## K2Cd2OSe2 in C2/m, no. 12
HSE06 results
K–neighbour distance averaged over the 2 closest atoms: 2.874 angstrom